Calculated properties

rev-vdW-DF2//r²SCAN+rVV10 run on amorphous InGaZnO4 surface bearing 6.9 OH groups per nm², reaction O-H* + HfCl4 → O-HfCl3* + HCl, 1.16 nm² periodic slab model (remark: not checked against measurements; one patch of a glass that a learned potential made; the slab has a lower form) finished: reaction energy (from the separated reactants to the adsorbed products) = -1.58 eV, reaction energy (from the separated reactants to the separated products) = -1.16 eV, desorption energy of the gaseous product = 0.42 eV
r2SCAN run on amorphous In-Ga-Zn oxide (In:Ga:Zn = 3:1:1), Zn atom (bonded to 5 O; 3.69 Å from the defect) at an O vacancy (charge 0; the missing O was bonded to 2 In and 1 Zn; nearest metals In at 1.7 Å, Zn at 1.8 Å, In at 1.9 Å, In at 3.3 Å and Zn at 3.3 Å) (remark: such values missed their lab check; a learned potential made the glass; it may ionize in a larger cell; includes a lasting rearrangement of the glass) finished: quadrupole coupling C_Q of ⁶⁷Zn = 12.5 MHz, field-gradient asymmetry η = 0.84
r²SCAN+rVV10 run on free-standing ZrO2 slab (parent phase: monoclinic P21/c, orientation: (011), cation layers: 12), bare surfaces (remark: not checked against measurements) finished: spacing between cation layers 1 and 2 (counted from the surface, mean of both faces) = 1.287 Å, spacing between cation layers 2 and 3 (counted from the surface, mean of both faces) = 2.271 Å, spacing between cation layers 3 and 4 (counted from the surface, mean of both faces) = 1.508 Å, spacing between cation layers 4 and 5 (counted from the surface, mean of both faces) = 2.165 Å, spacing between cation layers 5 and 6 (counted from the surface, mean of both faces) = 1.541 Å, spacing between cation layers 6 and 7 (counted from the surface, mean of both faces) = 2.151 Å
optB86b-vdW run on AbA CaC AbA BcB stacking configuration of 4-layer WSe2, stacking order: bottom → top, anions: uppercase (remark: not checked against measurements) finished: spacing between the facing atomic planes of layers 1 and 2 (from the bottom) = 3.200 Å, spacing between the facing atomic planes of layers 2 and 3 (from the bottom) = 3.199 Å, spacing between the facing atomic planes of layers 3 and 4 (from the bottom) = 3.199 Å
harmonic transition-state theory on RPBE//rev-vdW-DF2 run on the reaction Ru(PhEt)(chd)* → Ru(cyclo[CH2CHCHCHCHCH])(PhEt)* + H* on Ru(0001) precovered with 7.5 NH per nm², 1.59 nm² cell, PhEt: ethylbenzene, chd: 1,3-cyclohexadiene (remark: may be too fast, as any rise to the separated fragments isn't counted; the reactant is unbound in this method, so this means little) finished: log10 of the forward rate constant in s⁻¹ (200 °C) = -0.6, log10 of the forward rate constant in s⁻¹ (300 °C) = 1.7, log10 of the forward rate constant in s⁻¹ (400 °C) = 3.4
RPBE ΔSCF on r²SCAN+rVV10 geometries run on clean NiSi(010) slab (Miller indices referred to the Pnma cell with b shortest), C atom (bonded to N and 2 C) of intact adsorbed aniline, at a coverage of 0.89/nm² (remark: not checked against measurements; the thin slab distorts; the surface is metastable, as it has a lower form) finished: core-level C 1s binding-energy shift (relative to C bonded to N and 2 C in gaseous aniline, after adding the adsorbate-free surface's work function) = -1.13 eV
ωB97M-V without VV10//ωB97X-D3(BJ) run on gaseous AsMe2, name: dimethylarsenic (remark: not checked against measurements) finished: mean static electronic polarizability = 8.96 Å³
r²SCAN-D4//PBE0-D3(BJ) run on gas-phase reaction Ag(hfac)(CNMe) → Ag(hfac) + CNMe, CNMe: methyl isocyanide, hfac: hexafluoroacetylacetonato (remark: not checked against measurements) finished: bond dissociation enthalpy at 298 K = 168.3 kJ/mol
DD-PBE0 run on nitrogen substituting for oxygen in amorphous indium zinc oxide with In:Zn = 1:1, O site originally coordinated by three Zn at 1.97, 1.98 and 2.02 Å and one In at 2.21 Å (remark: a learned potential made the glass; not checked against measurements, and a related check on crystals missed; a single hole may be bound too weakly; one site in one model) finished: effective correlation energy U = -0.21 eV
PBEsol run on CaTiO3 (perovskite), (001) film at -1% biaxial strain, space group Pm, pseudocubic axes a ≤ b, single domain at 0 K and fixed strain (remark: the same calculation in r2SCAN+rVV10 missed its lab check; functionals disagree over twofold along one direction; functionals disagree on whether it's polar; the cell is polar, so this may be a frozen ferroelectric's response; r2SCAN+rVV10 overestimates undoped CaTiO3's permittivity) finished: mean static permittivity = 136, static permittivity normal to the film = 137, static permittivity along a = 134, static permittivity along b = 137, static permittivity along c = 137
ωB97M-V//ωB97X-D3(BJ) run on gaseous BaH2, name: barium dihydride finished: change in the cation's energy on relaxing from the neutral's geometry (the cation is rearranged) = -2.32 eV, change in the anion's energy on relaxing from the neutral's geometry = -0.06 eV
B2GP-PLYP-D3(BJ)//ωB97X-D3(BJ) run on dissociative attachment process e + IrO2F2 → O + IrOF2⁻ in the gas phase (remark: not checked against measurements; spin-contaminated) finished: thermochemical threshold energy at 0 K = 0.30 eV